First-principles data

[r²SCAN+D3(BJ)] 4H-SnS2 [P63mc], +2% biaxial strain in the (0001) plane: lattice parameter a = 3.732 angstrom, unit-cell edge length c = 11.72 angstrom, density = 4.297 g/cm^3, mean distance to the closest neighbouring atom = 2.589 angstrom, minimum first-shell distance around S = 2.589 angstrom, longest S bond length in the first coordination shell = 2.590 angstrom; vs lab value: unstrained SnS2 (4H, P63mc): a = 3.645 Å; unstrained SnS2 (berndtite, P-3m1): density = 4.5 g/cm³ (synthetic)
[r²SCAN] PbSnS₂ [R3̄m], +1.5% isotropic strain within the (0001) plane: lattice parameter a = 4.232 angstrom, unit-cell edge length c = 20.10 angstrom, density = 6.234 g/cm^3, mean distance to the closest neighbouring atom = 2.947 angstrom, minimum first-shell distance around Sn = 2.931 angstrom, longest Sn bond length in the first coordination shell = 2.931 angstrom; vs lab value: unstrained PbSnS2 (teallite, Pnma): density = 6.48 g/cm³ (from X-ray cell)